Task: estimate the r²SCAN+rVV10//rev-vdW-DF2 result for the reaction CCHCHCHCC* → CCHCCHCC* + H* on Ru(10-15) (remark: not checked against measurements).
Answer: reaction energy (each species adsorbed separately) 0.41 eV

Task: estimate the optB88-vdW//r²SCAN+rVV10 result for the reaction Et2S → C4H9S* + H* (by C-H scission; Et2S = diethyl sulfide) on clean (110) facet of Mo (simulation cell cross-section 1.12 nm²) (remark: not checked against measurements).
Answer: reaction energy (from the separated reactants to the adsorbed products, with the surface annealed) -2.43 eV